First-principles data

Formula & Space group & Theory & Result \\
\hline
Be1 Ca2 La2 N4 & No. 139 & r2SCAN & mean atomic volume 17 A^3/atom \\
F3 H6 N1 & No. 44 & r2SCAN & net spin moment 0.0 μB per atom \\
Ba3 O9 Ra1 Ta2 & No. 164 & r2SCAN & calculated minimum direct band gap 3.68 eV \\
Cd1 O4 Te1 & No. 13 & r2SCAN & net spin moment 0.0 μB per atom \\